| Crystal | Space group | System | Method | Result |
|---|---|---|---|---|
| La2NiLiSb4 | P-4m2 | - | DFT-PBE | lattice parameter along the a axis 4.459 angstrom; c-axis length 10.12 angstrom; volumetric mass density 6.854 g cm⁻³; average nearest-neighbour interatomic distance 2.929 angstrom; shortest Ni nearest-neighbour distance 2.622 angstrom; maximum first-shell Ni–neighbour separation r_max 2.622 angstrom |
| CoO₂Zn | No. 156 | P3m1 atomic arrangement with 33% mixed pairs | DFT-PBE | magnetic moment per atom 0.74 μB/atom |